Computed values

Task: estimate the r²SCAN+rVV10 shifted to the HSE06 gap result for triclinic C₁₅H₁₁Cl₂N₃O₂S (space group P-1).
Answer: photon energy hν at the 1 per micron onset of direct absorption 3.74 eV, computed onset–gap separation (E_onset − E_gap) 0.06 eV, photon energy hν at the 10 per micron onset of direct absorption 3.74 eV, linear absorption coefficient (direct transitions, 589 nm) 0.00 per μm and ideal PCE at 0.5 μm absorber thickness (direct transitions only) 0.4 %

Q: What does r²SCAN+rVV10 shifted to the HSE06 gap give for monoclinic Na₃Pm₂YSe₆ (space group C2/m) (remark: 4f levels left out)?
A: The photon energy hν at the 1 per micron onset of direct absorption is 3.41 eV, the computed onset–gap separation (E_onset − E_gap) is 0.84 eV, the photon energy hν at the 10 per micron onset of direct absorption is 3.49 eV, the linear absorption coefficient (direct transitions, 589 nm) is 0.00 per μm and the ideal PCE at 0.5 μm absorber thickness (direct transitions only) is 1.4 %.

Q: What does r²SCAN shifted to the HSE06 gap give for SrGeV2O8 (space group P-3)?
A: The photon energy hν at the 1 per micron onset of direct absorption is 4.94 eV, the computed onset–gap separation (E_onset − E_gap) is 0.13 eV, the photon energy hν at the 10 per micron onset of direct absorption is 5.17 eV, the linear absorption coefficient (direct transitions, 589 nm) is 0.00 per μm and the ideal PCE at 0.5 μm absorber thickness (direct transitions only) is 0.0 %.

Task: estimate the r²SCAN shifted to the HSE06 gap result for trigonal TbDyCu₂O₄ (space group P-3m1) (remark: 4f levels left out).
Answer: photon energy hν at the 1 per micron onset of direct absorption 4.02 eV, computed onset–gap separation (E_onset − E_gap) 0.10 eV, photon energy hν at the 10 per micron onset of direct absorption 4.07 eV, linear absorption coefficient (direct transitions, 589 nm) 0.00 per μm and ideal PCE at 0.5 μm absorber thickness (direct transitions only) 0.0 %

Q: What does r²SCAN shifted to the HSE06 gap give for KCa(CO3)F (space group P-6m2)?
A: The photon energy hν at the 1 per micron onset of direct absorption is 7.77 eV, the computed onset–gap separation (E_onset − E_gap) is 1.60 eV, the photon energy hν at the 10 per micron onset of direct absorption is 8.73 eV, the linear absorption coefficient (direct transitions, 589 nm) is 0.00 per μm and the ideal PCE at 0.5 μm absorber thickness (direct transitions only) is 0.0 %.

Q: What does r²SCAN+rVV10 shifted to the HSE06 gap give for triclinic C₁₄H₁₉NO₄ (space group P-1)?
A: The photon energy hν at the 1 per micron onset of direct absorption is 4.66 eV, the computed onset–gap separation (E_onset − E_gap) is 0.05 eV, the photon energy hν at the 10 per micron onset of direct absorption is 4.67 eV, the linear absorption coefficient (direct transitions, 589 nm) is 0.00 per μm and the ideal PCE at 0.5 μm absorber thickness (direct transitions only) is 0.0 %.

Q: What does r²SCAN shifted to the HSE06 gap give for orthorhombic Ba₄YSbO₈ (space group Cmmm)?
A: The photon energy hν at the 1 per micron onset of direct absorption is 5.26 eV, the computed onset–gap separation (E_onset − E_gap) is 0.57 eV, the photon energy hν at the 10 per micron onset of direct absorption is 6.11 eV, the linear absorption coefficient (direct transitions, 589 nm) is 0.00 per μm and the ideal PCE at 0.5 μm absorber thickness (direct transitions only) is 0.0 %.

Q: What does r²SCAN+rVV10 shifted to the HSE06 gap give for BSe (space group P-3m1)?
A: The photon energy hν at the 1 per micron onset of direct absorption is 3.97 eV, the computed onset–gap separation (E_onset − E_gap) is 1.23 eV, the photon energy hν at the 10 per micron onset of direct absorption is 4.18 eV, the linear absorption coefficient (direct transitions, 589 nm) is 0.00 per μm and the ideal PCE at 0.5 μm absorber thickness (direct transitions only) is 0.0 %.

Q: What does r²SCAN shifted to the HSE06 gap give for Rb2CO3 (space group P21/c)?
A: The photon energy hν at the 1 per micron onset of direct absorption is 6.82 eV, the computed onset–gap separation (E_onset − E_gap) is 1.51 eV, the photon energy hν at the 10 per micron onset of direct absorption is 8.00 eV, the linear absorption coefficient (direct transitions, 589 nm) is 0.00 per μm and the ideal PCE at 0.5 μm absorber thickness (direct transitions only) is 0.0 %.

Q: What does r²SCAN shifted to the HSE06 gap give for Yb2CuGe4O12 (space group P-1)?
A: The photon energy hν at the 1 per micron onset of direct absorption is 4.60 eV, the computed onset–gap separation (E_onset − E_gap) is 0.29 eV, the photon energy hν at the 10 per micron onset of direct absorption is 4.73 eV, the linear absorption coefficient (direct transitions, 589 nm) is 0.00 per μm and the ideal PCE at 0.5 μm absorber thickness (direct transitions only) is 0.0 %.

Q: What does r²SCAN shifted to the HSE06 gap give for BaZnF4 (space group Cmc21)?
A: The photon energy hν at the 1 per micron onset of direct absorption is 8.36 eV, the computed onset–gap separation (E_onset − E_gap) is 1.22 eV, the photon energy hν at the 10 per micron onset of direct absorption is 8.81 eV, the linear absorption coefficient (direct transitions, 589 nm) is 0.00 per μm and the ideal PCE at 0.5 μm absorber thickness (direct transitions only) is 0.0 %.

Task: estimate the r²SCAN+rVV10 shifted to the HSE06 gap result for monoclinic SbF₃ (space group C2/m).
Answer: photon energy hν at the 1 per micron onset of direct absorption 6.07 eV, computed onset–gap separation (E_onset − E_gap) 0.66 eV, photon energy hν at the 10 per micron onset of direct absorption 6.48 eV, linear absorption coefficient (direct transitions, 589 nm) 0.00 per μm and ideal PCE at 0.5 μm absorber thickness (direct transitions only) 0.0 %

Q: What does r²SCAN+rVV10 shifted to the HSE06 gap give for triclinic C₇H₁₂O₁₀PbS (space group P-1)?
A: The photon energy hν at the 1 per micron onset of direct absorption is 4.49 eV, the computed onset–gap separation (E_onset − E_gap) is 0.17 eV, the photon energy hν at the 10 per micron onset of direct absorption is 4.58 eV, the linear absorption coefficient (direct transitions, 589 nm) is 0.00 per μm and the ideal PCE at 0.5 μm absorber thickness (direct transitions only) is 0.0 %.

Q: What does r²SCAN shifted to the HSE06 gap + spin-orbit coupling give for monoclinic Bi₂TeO₆ (space group P2₁/c)?
A: The photon energy hν at the 1 per micron onset of direct absorption is 4.62 eV, the computed onset–gap separation (E_onset − E_gap) is 0.11 eV, the photon energy hν at the 10 per micron onset of direct absorption is 4.68 eV, the linear absorption coefficient (direct transitions, 589 nm) is 0.00 per μm and the ideal PCE at 0.5 μm absorber thickness (direct transitions only) is 0.0 %.

Q: What does r²SCAN shifted to the HSE06 gap give for K3Na(SeO4)2 (space group C2/c)?
A: The photon energy hν at the 1 per micron onset of direct absorption is 6.77 eV, the computed onset–gap separation (E_onset − E_gap) is 0.81 eV, the photon energy hν at the 10 per micron onset of direct absorption is 7.09 eV, the linear absorption coefficient (direct transitions, 589 nm) is 0.00 per μm and the ideal PCE at 0.5 μm absorber thickness (direct transitions only) is 0.0 %.

Q: What does r²SCAN shifted to the HSE06 gap give for tetragonal LiEu(SO₄)₂ (space group P-4n2)?
A: The photon energy hν at the 1 per micron onset of direct absorption is 2.81 eV, the computed onset–gap separation (E_onset − E_gap) is 0.00 eV, the photon energy hν at the 10 per micron onset of direct absorption is 2.96 eV, the linear absorption coefficient (direct transitions, 589 nm) is 0.00 per μm and the ideal PCE at 0.5 μm absorber thickness (direct transitions only) is 6.9 %.

Q: What does r²SCAN shifted to the HSE06 gap give for rhombohedral ZnReF₆ (space group R-3)?
A: The photon energy hν at the 1 per micron onset of direct absorption is 4.23 eV, the computed onset–gap separation (E_onset − E_gap) is 0.18 eV, the photon energy hν at the 10 per micron onset of direct absorption is 7.28 eV, the linear absorption coefficient (direct transitions, 589 nm) is 0.00 per μm and the ideal PCE at 0.5 μm absorber thickness (direct transitions only) is 0.0 %.

Task: estimate the r²SCAN+rVV10 shifted to the HSE06 gap result for monoclinic (NH₃OH)₂SiF₆·2H₂O (space group C2/c).
Answer: photon energy hν at the 1 per micron onset of direct absorption 8.86 eV, computed onset–gap separation (E_onset − E_gap) 0.30 eV, photon energy hν at the 10 per micron onset of direct absorption 9.67 eV, linear absorption coefficient (direct transitions, 589 nm) 0.00 per μm and ideal PCE at 0.5 μm absorber thickness (direct transitions only) 0.0 %

Q: What does r²SCAN shifted to the HSE06 gap give for BaCdBe2Cl8 (space group R-3)?
A: The photon energy hν at the 1 per micron onset of direct absorption is 5.71 eV, the computed onset–gap separation (E_onset − E_gap) is 0.10 eV, the photon energy hν at the 10 per micron onset of direct absorption is 5.88 eV, the linear absorption coefficient (direct transitions, 589 nm) is 0.00 per μm and the ideal PCE at 0.5 μm absorber thickness (direct transitions only) is 0.0 %.

Task: estimate the r²SCAN+U shifted to the HSE06 gap result for NiNb2O6 (space group Pbcn).
Answer: photon energy hν at the 1 per micron onset of direct absorption 4.54 eV, computed onset–gap separation (E_onset − E_gap) 0.39 eV, photon energy hν at the 10 per micron onset of direct absorption 4.67 eV, linear absorption coefficient (direct transitions, 589 nm) 0.00 per μm and ideal PCE at 0.5 μm absorber thickness (direct transitions only) 0.0 %

Q: What does r²SCAN+rVV10 shifted to the HSE06 gap give for triclinic C₁₁H₁₆Cl₃N₅Pd (space group P-1)?
A: The photon energy hν at the 1 per micron onset of direct absorption is 4.12 eV, the computed onset–gap separation (E_onset − E_gap) is 0.26 eV, the photon energy hν at the 10 per micron onset of direct absorption is 5.00 eV, the linear absorption coefficient (direct transitions, 589 nm) is 0.00 per μm and the ideal PCE at 0.5 μm absorber thickness (direct transitions only) is 0.0 %.

Q: What does r²SCAN shifted to the HSE06 gap give for monoclinic KPO₃NH₃ (space group P2₁/c)?
A: The photon energy hν at the 1 per micron onset of direct absorption is 7.57 eV, the computed onset–gap separation (E_onset − E_gap) is 1.05 eV, the photon energy hν at the 10 per micron onset of direct absorption is 8.23 eV, the linear absorption coefficient (direct transitions, 589 nm) is 0.00 per μm and the ideal PCE at 0.5 μm absorber thickness (direct transitions only) is 0.0 %.

Q: What does r²SCAN shifted to the HSE06 gap give for monoclinic Y₂Si₂O₇ (space group P2₁/m)?
A: The photon energy hν at the 1 per micron onset of direct absorption is 7.65 eV, the computed onset–gap separation (E_onset − E_gap) is 0.57 eV, the photon energy hν at the 10 per micron onset of direct absorption is 7.95 eV, the linear absorption coefficient (direct transitions, 589 nm) is 0.00 per μm and the ideal PCE at 0.5 μm absorber thickness (direct transitions only) is 0.0 %.

Q: What does r²SCAN shifted to the HSE06 gap give for BaPbBe2F8 (space group C2/m)?
A: The photon energy hν at the 1 per micron onset of direct absorption is 7.07 eV, the computed onset–gap separation (E_onset − E_gap) is 0.00 eV, the photon energy hν at the 10 per micron onset of direct absorption is 7.14 eV, the linear absorption coefficient (direct transitions, 589 nm) is 0.00 per μm and the ideal PCE at 0.5 μm absorber thickness (direct transitions only) is 0.0 %.

Task: estimate the r²SCAN+U shifted to the HSE06 gap result for monoclinic NaUIBr₄ (space group C2/m).
Answer: photon energy hν at the 1 per micron onset of direct absorption 3.16 eV, computed onset–gap separation (E_onset − E_gap) 0.25 eV, photon energy hν at the 10 per micron onset of direct absorption 4.53 eV, linear absorption coefficient (direct transitions, 589 nm) 0.00 per μm and ideal PCE at 0.5 μm absorber thickness (direct transitions only) 2.8 %

Q: What does r²SCAN+rVV10 shifted to the HSE06 gap give for C21H21NO (space group P1)?
A: The photon energy hν at the 1 per micron onset of direct absorption is 3.64 eV, the computed onset–gap separation (E_onset − E_gap) is 0.11 eV, the photon energy hν at the 10 per micron onset of direct absorption is 3.65 eV, the linear absorption coefficient (direct transitions, 589 nm) is 0.00 per μm and the ideal PCE at 0.5 μm absorber thickness (direct transitions only) is 0.7 %.

Task: estimate the r²SCAN+U shifted to the HSE06 gap result for triclinic CaMn₂Cm₂Ti₂O₁₂ (space group P1).
Answer: photon energy hν at the 1 per micron onset of direct absorption 3.19 eV, computed onset–gap separation (E_onset − E_gap) 0.18 eV, photon energy hν at the 10 per micron onset of direct absorption 3.65 eV, linear absorption coefficient (direct transitions, 589 nm) 0.00 per μm and ideal PCE at 0.5 μm absorber thickness (direct transitions only) 2.9 %

Q: What does r²SCAN shifted to the HSE06 gap give for Ba5Ga6O14 (space group Cmc21)?
A: The photon energy hν at the 1 per micron onset of direct absorption is 4.76 eV, the computed onset–gap separation (E_onset − E_gap) is 0.19 eV, the photon energy hν at the 10 per micron onset of direct absorption is 5.72 eV, the linear absorption coefficient (direct transitions, 589 nm) is 0.00 per μm and the ideal PCE at 0.5 μm absorber thickness (direct transitions only) is 0.0 %.

Q: What does r²SCAN shifted to the HSE06 gap give for triclinic BiTiNbO₆ (space group P1)?
A: The photon energy hν at the 1 per micron onset of direct absorption is 3.94 eV, the computed onset–gap separation (E_onset − E_gap) is 0.21 eV, the photon energy hν at the 10 per micron onset of direct absorption is 4.28 eV, the linear absorption coefficient (direct transitions, 589 nm) is 0.00 per μm and the ideal PCE at 0.5 μm absorber thickness (direct transitions only) is 0.1 %.

Q: What does r²SCAN+rVV10 shifted to the HSE06 gap give for triclinic C₂₂H₂₉BO₄ (space group P1)?
A: The photon energy hν at the 1 per micron onset of direct absorption is 4.05 eV, the computed onset–gap separation (E_onset − E_gap) is 0.01 eV, the photon energy hν at the 10 per micron onset of direct absorption is 4.07 eV, the linear absorption coefficient (direct transitions, 589 nm) is 0.00 per μm and the ideal PCE at 0.5 μm absorber thickness (direct transitions only) is 0.0 %.

Task: estimate the r²SCAN shifted to the HSE06 gap result for hexagonal LaF₃ (space group P6₃/mmc).
Answer: photon energy hν at the 1 per micron onset of direct absorption 9.62 eV, computed onset–gap separation (E_onset − E_gap) 0.16 eV, photon energy hν at the 10 per micron onset of direct absorption 9.86 eV, linear absorption coefficient (direct transitions, 589 nm) 0.00 per μm and ideal PCE at 0.5 μm absorber thickness (direct transitions only) 0.0 %

Task: estimate the r²SCAN+U+rVV10 shifted to the HSE06 gap result for monoclinic Mn₂FeI₆ (space group C2/m).
Answer: photon energy hν at the 1 per micron onset of direct absorption 3.05 eV, computed onset–gap separation (E_onset − E_gap) 0.04 eV, photon energy hν at the 10 per micron onset of direct absorption 4.20 eV, linear absorption coefficient (direct transitions, 589 nm) 0.00 per μm and ideal PCE at 0.5 μm absorber thickness (direct transitions only) 3.9 %